{"formula": "In2RaPo4", "sg": "I422, No. 97", "case": "temperature: 300", "xc": "r2SCAN", "κL,c(300 K) from DFT (r2SCAN) + phonon BTE [W m-1 K-1]": 1.20}